First-principles data

a-SiO₂ (4.1 F/nm²), etch step (*O)2SiF2 + ClF3(g) → (*O)SiF3 + *OClF2 (ClF3 breaking the Si-O back bond), site: Si, initial bonds: F 1.56 Å, F 1.58 Å, O 1.60 Å, O 1.61 Å, bond broken: 1.61 Å, cell area: 1.45 nm² / transition-state theory on HSE06-D3(BJ)//r2SCAN+rVV10 with a CCSD(T) cluster correction (remark: r2SCAN+rVV10 missed its lab check on barriers; a lower path may exist; one patch of a glass that a learned potential made; one site of one small amorphous model; the surface is metastable, as it has a lower form) / log10 of the forward rate per vacant site (s⁻¹) from the gas at a reactant partial pressure of 1 Torr and 25 °C: -12.3 / log10 of the forward rate per vacant site (s⁻¹) from the gas at a reactant partial pressure of 1 Torr and 250 °C: -6.8 / log10 of the forward rate per vacant site (s⁻¹) from the gas at a reactant partial pressure of 1 Torr and 600 °C: -3.7 / log10 of the forward rate constant (s⁻¹) at 25 °C, starting from the adsorbed reactant: -6.4 / log10 of the forward rate constant (s⁻¹) at 250 °C, starting from the adsorbed reactant: 1.4 / log10 of the forward rate constant (s⁻¹) at 600 °C, starting from the adsorbed reactant: 5.5
Si(100)-(2×1), with one Cl on each dimer atom, etch step (*Si)SiCl3 + Br(g) → *Si• + SiBrCl3(g) (Br• breaking the last Si-Si back bond; once the site has reacted with 2 Cl2), 1.18 nm² cell / transition-state theory on RPBE//r2SCAN+rVV10 (remark: r2SCAN+rVV10 missed its lab check on barriers; a lower path may exist; includes the strain of a crowded layer; semilocal DFT tends to lower or remove radicals' barriers; without the halogen atom's spin-orbit coupling) / base-10 logarithm of the forward rate per unoccupied site in s⁻¹, from the gas at 1 Torr, 25 °C: -5.9 / base-10 logarithm of the forward rate per unoccupied site in s⁻¹, from the gas at 1 Torr, 250 °C: -1.5 / base-10 logarithm of the forward rate per unoccupied site in s⁻¹, from the gas at 1 Torr, 600 °C: 0.9